DFT results

formula, system, functional, remark, energy of substitutional Ag relative to the lowest-energy Ag configuration there [eV], relative stability of the Ag_Cu–V_Cu pair (energy above the most stable Ag state there) [eV], energy of the Ag interstitial/interstitialcy relative to the lowest-energy Ag configuration there [eV]
Ag diffusion along the coincidence interface of Cu(111) with two sheets of graphene, "matched at 12:13 surface cells, rotated by 16.1°, graphene strained by -1.5% and -1.5%", r2SCAN+rVV10, the same calculation in r2SCAN missed its lab check; an idealized interface, 0.00, 0.80, 0.92
Ag diffusion along the coincidence interface of Cu(111) with O-terminated α-quartz SiO₂(0001), "near-coincidence 4:1 cell, rotated through 0°, SiO₂ layer under 2.8% and 2.8% in-plane strain", RPBE, the same calculation in r2SCAN missed its lab check; an idealized interface, 0.00, 0.12, 0.60